r2SCAN+rVV10 predicts that tetragonal AlInP2(001) [zincblende (100)] with a cubic CuBr(100) overlayer, fit 4 (remark: this method missed its lab check) has a CBM of CuBr relative to AlInP2 of -0.03 eV.
r2SCAN+rVV10 with HSE06 band edges predicts that tetragonal Bi2O2Te(112) with a monoclinic SrGeO3(11-1) overlayer has a CBM of SrGeO3 relative to Bi2O2Te of 1.66 eV.
r2SCAN+rVV10 with HSE06 band edges gives rhombohedral Bi2GeTe4(0001) with a hexagonal Si3N4(10-10) overlayer (remark: this method missed its lab check) a CBM of Si3N4 relative to Bi2GeTe4 of 4.09 eV.
r2SCAN+rVV10 with HSE06 band edges predicts that cubic LaAlO3(110) with a cubic Bi2Sn2O7(110) overlayer has a CBM of Bi2Sn2O7 relative to LaAlO3 of -2.16 eV.
r2SCAN+rVV10 with HSE06 band edges gives rhombohedral MoS2(0001) with a rhombohedral GeSb2Te4(0001) overlayer (remark: this method missed its lab check) a CBM of GeSb2Te4 relative to MoS2 of -0.27 eV.
r2SCAN+rVV10 with HSE06 band edges gives cubic PbSe(100) with an orthorhombic In4Te3(010) overlayer (remark: this method missed its lab check) a CBM of In4Te3 relative to PbSe of 0.52 eV.
r2SCAN+rVV10 with HSE06 band edges gives cubic PoO2(110) with an orthorhombic Bi2S3(100) overlayer (remark: this method missed its lab check) a CBM of Bi2S3 relative to PoO2 of 0.28 eV.
r2SCAN+rVV10 with HSE06 band edges predicts that rhombohedral GeSb2Te4(0001) with a chalcopyrite AgAlTe2(101) overlayer (remark: this method missed its lab check) has a CBM of AgAlTe2 relative to GeSb2Te4 of 1.28 eV.